Simulation summary

initially clean Cu(110) with 8.4 N atoms added per nm², recoil ejection of N from the surface, kick along the outward normal to the N atom, which has 4 N-Cu bonds to the surface and is outermost, 0.72 nm² cell at 0 K, one trajectory after a recoil of 6.308 eV
functional: r2SCAN molecular dynamics
peak restoring force on N: 4.34 eV/Å
vertical rise Δz of N at maximum force: 0.80 angstrom
emission angle with respect to the normal at the moment the nitrogen escapes the surface: 1 °
E_kin,∥(N) on clearing the surface: 0.00 eV
E_kin of the slab at the instant the ejected N clears the surface: 0.32 eV
maximum slab-atom displacement d_max as the N clears the surface: 0.33 angstrom